[HSE06] SrMg2PtPb [I4mm]: formation enthalpy = -0.59 eV atom⁻¹
[LDA] Pd2InTi [P4/mmm]: formation enthalpy = -0.59 eV atom⁻¹
[PBEsol] ZrVCN [R3m]: formation enthalpy = -1.07 eV atom⁻¹
[optB88-vdW] BaHOCl [P6_3mc]: formation enthalpy = -2.40 eV atom⁻¹ [observed: BaHOCl (phase not stated): formation enthalpy = -2.3636 eV/atom (298 K)]